1. BaRh2 (I41/amd, No. 141): DFT (PBEsol) net magnetic moment 0.00 μB/atom
2. lithium zinc orthosilicate (Li2ZnSiO4) (Pc, No. 7): r2SCAN meta-GGA density 3.49 g/cm³, energy above competing phases -39 meV/atom, cohesive energy 5.08 eV/atom
3. LaOF (Fddd), ion: F, by: vacancy: the learned potential PET-MAD (on structures that it relaxed and DFT didn't) migration barrier for F by vacancies, by a learned potential 0.43 eV, migration barrier for F by vacancies in all three directions, by a learned potential 0.43 eV
4. 1% tensile-strained H–Si6–Cl slab at a sheet hole density of 16.5×10¹² cm⁻²: Quantum ESPRESSO (PBE, charged gate) gate voltage -1.52 V, capacitance-equivalent thickness 1.81 nm
5. δ-vanadium(III) nitride(100) surface: r2SCAN+rVV10 surface energy 1.51 J/m2
6. PrNiSi(103) surface (I41md, No. 109), without spin polarization: r2SCAN meta-GGA surface energy 1.41 J/m2
7. YAgSe2 (Pnma, No. 62), As dopant on a Se site (AsSe): r2SCAN+rVV10 room-temperature width of the acceptor's emission band 0.31 eV, defect's Huang-Rhys factor 14.3
8. SrHfS3 (Pm-3m): r2SCAN meta-GGA net magnetic moment 0.00 μB/atom